At the DFT-PBEsol level, MnCdSn2N2P2 in P3m1 (1 + 1 superlattice) shows a net magnetic moment of 0.24 μB/atom.

At the DFT-PBEsol level, bcc Fe in Im-3m shows a net magnetic moment of 2.10 μB/atom. When it is measured, the saturation moment per atom is 2.22 μB (bulk).

According to DFT (LDA), half-Heusler BiPtDy has a net magnetic moment of 1.61 μB/atom.

At the DFT-PBE level, Ni2FeMnGe2 in P-3m1 (m/n superlattice, m = 1, n = 1) shows a net magnetic moment of 0.87 μB/atom.

According to DFT (LDA), Ti2FeNiSn2 in P-4m2 (1 + 1 superlattice) has a net magnetic moment of 0.26 μB/atom.

According to TPSS, ZrCrN2 in P4/mmm has a net magnetic moment of 0.73 μB/atom.

At the r2SCAN+rVV10 level, TiReS2Se2 in P3m1 shows a net magnetic moment of 0.13 μB/atom.

At the RPBE level, WMnSr2O6 in Fm-3m shows a net magnetic moment of 0.35 μB/atom.